Computed values

We ran r²SCAN on a tetragonal Y₂CdGe₂(100) slab (space group P4/mbm) and found that its workfunction is 4.01 eV.
We ran r²SCAN on the (11-20) surface of Rh2SnBi (space group P-6m2) and found that its workfunction is 4.43 eV.
When the (110) surface of FeCo4Ga5 (space group P4/mmm) is calculated with r²SCAN, the workfunction is 4.83 eV.
We ran r²SCAN on a tetragonal LiNi₂P₂(105) slab (space group I4/mmm) (non-spin-polarized) and found that its workfunction is 4.29 eV.